Calculated properties

| Crystal | Space group | System | Method | Remark | Isotropic hyperfine parameter a for ¹⁸³W [MHz] |
|---|---|---|---|---|---|
| diamond cubic Si | - | W on a lattice site (W_Si), charge -1, spin 1/2, about D2d symmetry, nucleus: W with 4 Si at 2.41 Å, part of the defect and with the most spin | DD-PBE0 on HSE06 geometries | transition-metal guests' couplings missed their lab check; much of the isotropic part may be the PAW potential's error; the PAW potential made test molecules' isotropic parts too large; the orbital term is left out, and may be large; the isotropic part lacks core polarization | -50.7 |
| hexagonal GaN | - | W substitutional on Ga (W_Ga), charge +2, spin 1/2, about Cs symmetry, nucleus: W with 4 N at 1.91 to 1.94 Å, part of the defect and with the most spin | DD-PBE0 on HSE06 geometries | transition-metal guests' couplings missed their lab check; much of the isotropic part may be the PAW potential's error; the PAW potential made test molecules' isotropic parts too large; the orbital term is left out, and may be large; the isotropic part lacks core polarization | -132 |
| HfZrO4 | Pc | W on Hf's site next to interstitial H, polar orthorhombic phase, Hf and Zr in alternate (001) planes, charge +1, spin 1, about C1 symmetry, nucleus: W with 7 O at 2.03 to 2.21 Å and 1 H at 2.41 Å, part of the defect and with the most spin | HSE06 | transition-metal guests' couplings missed their lab check; much of the isotropic part may be the PAW potential's error; the PAW potential made test molecules' isotropic parts too large; the orbital term is left out, and may be large; the isotropic part lacks core polarization; in a test radical the isotropic part was over 25% off the all-electron value | -186 |
| monoclinic HfO₂ | P2₁/c, No. 14 | Si substitutional on Hf adjacent to a W substitutional on Hf (Si_Hf–W_Hf), charge -2, spin 1, about C1 symmetry, nucleus: W with 6 O at 2.02 to 2.24 Å, part of the defect and with the most spin | DD-PBE0 on HSE06 geometries | transition-metal guests' couplings missed their lab check; may be spin-contaminated; much of the isotropic part may be the PAW potential's error; the PAW potential made test molecules' isotropic parts too large; the orbital term is left out, and may be large; the isotropic part lacks core polarization | -277 |